thermal ALD of Ru on Ru(0001) from Ru(Me-amd)2(CO)2, then O3, then H2, doses: 10 Pa for 2 s then 100 Pa for 10 s then 100 Pa for 10 s, with 5 s purges, Me-amd: N,N'-dimethylacetamidinate / a mean-field microkinetic model on optB88-vdW//rev-vdW-DF2 (worse than guessing on published processes) (remark: this model missed its lab check; the model has no sink for the precursor's carbon, so any that stays limits growth) / low-temperature edge of the ALD window for temperatures scanned from 50 to 400 °C: 175 °C